Simulation summary

With r2SCAN on r2SCAN+rVV10 geometries, we obtain for a surface Ta atom (bonded to 5 N, and to N of the adsorbate; 0.5 Å below the adsorbate-free surface's top heavy atom; one of 2 alike) beside intact adsorbed Ta(NMe2)5 on bare cubic TaN(100), distorted (coverage 0.65 per nm²) (remark: the thin slab distorts; the surface is metastable, as it has a lower form; partly dissociated, with a bond stretched by over 18%) a ground-state partial charge on Ta from Bader analysis of 1.75 e and a final-state Bader charge of Ta, including the core-hole charge of 1.24 e.

With r²SCAN, we obtain for an additional tantalum atom in the amorphous Pd80Si20 matrix (initially placed in the largest voids and relaxed, averaged over sites) (remark: a learned potential made the glass) an atoms-in-molecules (AIM) charge on Ta in its relaxed site of 1.64 e, a Bader volume of Ta at its equilibrium site of 12.7 Å³, a Ta magnetic moment at the energy minimum of 0 μ_B and a nearest-neighbor distance of Ta in the relaxed structure of 2.50 Å.

With r2SCAN on r2SCAN+rVV10 geometries, we obtain for a surface Ta atom (bonded to 10 Ta, and to 2 Cl and Si of the adsorbate; 0.2 Å above the adsorbate-free surface's top heavy atom; one of 3 alike) beside reacted Si2Cl6 (split into ClSi (on Ta), 5 × Cl (on Ta) and Si (on Ta)) on bare Ta(110) (coverage 0.81 per nm²) (remark: other products may be lower) a ground-state partial charge on Ta from Bader analysis of 0.48 e and a final-state Bader charge of Ta, including the core-hole charge of -0.23 e.

With r²SCAN, we obtain for interstitial Ta in HfC (Fm-3m) a partial charge on tantalum from Bader analysis of 1.30 e, a μ(Ta) of 0 μ_B, a relaxation volume of 29.2 Å³, a nearest Ta–C separation of 2.01 Å and a nearest Ta–Hf separation of 2.48 Å.

With r²SCAN, we obtain for Ta migration by the vacancy mechanism in W2C (P-31m) (on W's site, paired with a vacancy of W) a Bader charge of Ta in the lowest-energy configuration of 1.40 e, a Ta magnetic moment in the lowest-energy configuration of 0 μ_B, a ground-state relaxation volume of -2.2 Å³ and a shortest Ta-C distance in the lowest-energy state of 2.13 Å.

With r²SCAN, we obtain for Ta migration by the interstitial mechanism in VN (P-6m2) a QB(Ta, TS) from Bader charge analysis of 1.59 e, a m_Ta at the TS of 0 μ_B, a relaxation volume ΔV_rel at the transition state of 26.0 Å³, a nearest tantalum-nitrogen distance at the transition state of 1.91 Å and a nearest tantalum-vanadium distance at the transition state of 2.20 Å.

With r²SCAN, we obtain for a single additional Ta atom in TiN (Fm-3m, No. 225) (on a Ti site, having kicked out the Ti atom) a partial charge on tantalum from Bader analysis of 2.06 e, a μ(Ta) of 0 μ_B, a relaxation volume of 23.5 Å³ and a nearest Ta–N separation of 2.15 Å.